Computed values

At the r2SCAN meta-GGA level, Ag2CuSn (P3m1) (remark: doubtful) shows an average Fermi velocity of 9.513 10⁵ m/s.

At the DFT-LDA level, L11 CuPt (biaxially strained by -1% in the (0001) plane) shows an average Fermi velocity of 7.997 10⁵ m/s, a strain energy of 4.258 meV per atom and an average of the two in-plane principal stresses (tension taken as positive) of -4.841 GPa.

At the DFT-LDA level, orthorhombic NbTaP2 (Pmm2) (remark: doubtful) shows an average Fermi velocity of 3.275 10⁵ m/s.

At the DFT-LDA level, hexagonal TiHfN2 (P-6m2) (biaxially strained by -3% in the (11-20) plane) (remark: doubtful) shows an average Fermi velocity of 4.486 10⁵ m/s.

According to DFT (PBEsol), monoclinic SnInAu (Cm) (remark: doubtful) has an average Fermi velocity of 10.59 10⁵ m/s.

At the DFT (PBEsol) level, orthorhombic WHfSbP (Imm2) (biaxially strained by +1.2% in the (001) plane) (remark: doubtful) shows an average Fermi velocity of 3.831 10⁵ m/s.

According to WC, D03-ordered triiron aluminide (at 2.5 GPa) has an average Fermi velocity of 2.293 10⁵ m/s and a largest local magnetic moment (spin contribution) of 2.285 μB. Experimentally, Fe3Al (D03, Fm-3m) at ambient pressure has an ordered moment of 2.14 μB (for Fe, the other Fe site, not Fe1).

According to PW91, Pt2CuIn (P4/mmm) (+2% uniaxial strain along [100], other dimensions held) (remark: doubtful) has an average Fermi velocity of 5.601 10⁵ m/s.

At the revPBE level, NiCu (P-6m2) shows an average Fermi velocity of 3.459 10⁵ m/s and a largest local magnetic moment (spin contribution) of 0.180 μB.

At the DFT (PBEsol) level, B2 MgRh (remark: doubtful) shows an average Fermi velocity of 5.851 10⁵ m/s.

According to rSCAN, rhombohedral nickel trialuminide (R-3m) (+1.5% (0001) biaxial strain, out-of-plane dimension fixed) (remark: doubtful) has an average Fermi velocity of 6.937 10⁵ m/s.

According to DFT (PBEsol), hexagonal cobalt(II) selenide (P6_3/mmc) (uniaxial strain ∥ [0001]: -3.6%, transverse dimensions constant) (remark: doubtful) has an average Fermi velocity of 3.479 10⁵ m/s.

At the DFT (PBE) level, trigonal copper gallium oxide (P3m1) shows an average Fermi velocity of 1.439 10⁵ m/s, a spin polarization P close to the Fermi level of -27.34 % and a largest local magnetic moment (spin contribution) of 0.144 μB.

At the DFT-LDA level, Zr2PO (R-3m) (at 7.5 GPa) shows an average Fermi velocity of 5.418 10⁵ m/s.

According to DFT (PBE), orthorhombic SnInPd (Amm2) has an average Fermi velocity of 8.421 10⁵ m/s.

At the WC level, PbSn (Pm-3m) (remark: doubtful) shows an average Fermi velocity of 11.82 10⁵ m/s and an energy relative to the P4/mmm phase of -84.08 meV per atom.